When a regular O atom (as a self-trapping site) near the interface of amorphous HfO2 on amorphous SiO2 (1.1 Å deep in the a-HfO2 layer measured from interface 1, bonded to 2 Hf) is calculated with TASK (remark: one site in one model; shallow levels aren't counted), the only stable charge state within the gap of amorphous HfO2 is 0.00 e.